When cubic diamond (carbon) (-1% biaxial strain in the (111) plane) is calculated with PBEsol (remark: without LO-TO splitting), the top optical phonon is 1341 cm-1. When unstrained C (diamond, Fd-3m) is measured, the highest zone-centre phonon is 1331 cm⁻¹ (Raman).
When NaLaSn2O6 in P4/mmm (at 12 GPa) is calculated with PBE0, the calculated smallest direct gap is 5.163 eV.